Computed values

Q: What does HSE06+D3(BJ) give for diphosphorus trisulfide (space group Pnma)?
A: The computed band gap is 1.37 eV.

Q: What does PBEsol give for Al5PAs4 (space group I-4m2)?
A: The volume is 22.3 Å³ per atom.